1. reaction of SiCl(CH3)(NH2)2 with NH3 to form SiCl(NH2)3 and CH4 in the gas phase: PBE0-D3(BJ)//ωB97X-D3(BJ) (remark: the same calculation in ωB97M-V missed its lab check on activation energies) ΔH‡(298 K) relative to separated reactants on the singlet surface 143.7 kJ mol⁻¹